Simulation summary

r2SCAN shifted to the HSE06 gap + spin-orbit coupling predicts that orthorhombic KSrBi (Pnma) has a refractive index at long wavelengths of 2.78, an electronic permittivity of 7.74, a refractive index at 589 nm of 3.66, a birefringence at long wavelengths of 0.076, a birefringence at 589 nm of 0.039 and an onset of direct absorption at 1 per μm of 1.12 eV.
r2SCAN+rVV10 shifted to the HSE06 gap predicts that monoclinic K$_2$Ta$_3$Cl$_9$ (C2/m) has a refractive index at long wavelengths of 2.27, an electronic permittivity of 5.16, a refractive index at 589 nm of 3.59, a birefringence at long wavelengths of 0.010, a birefringence at 589 nm of 0.457 and an onset of direct absorption at 1 per μm of 1.97 eV.
r2SCAN+rVV10 shifted to the HSE06 gap gives orthorhombic ScSbTe (Pnma) a refractive index at long wavelengths of 5.01, an electronic permittivity of 25.1, a refractive index at 589 nm of 4.98, a birefringence at long wavelengths of 1.287, a birefringence at 589 nm of 0.053 and an onset of direct absorption at 1 per μm of 0.78 eV.
r2SCAN+U shifted to the HSE06 gap predicts that SrFeIrO5 (P-1) has a refractive index at long wavelengths of 2.68, an electronic permittivity of 7.17, a refractive index at 589 nm of 2.99, a birefringence at long wavelengths of 0.425, a birefringence at 589 nm of 0.436 and an onset of direct absorption at 1 per μm of 1.52 eV.